## TaCoRhGa (F-43m)
r²SCAN results
nearest neighbours (Co–Ga): 2.64 Å
nearest neighbours (Ta–Co): 2.64 Å
nearest neighbours (Ta–Rh): 2.64 Å